DFT-r2SCAN predicts that Zr3Ge3N8 in C2 has an average electron effective mass of 0.70 m_0.
r2SCAN+rVV10 predicts that In2TeSe in R3m has an average electron effective mass of 0.07 m_0.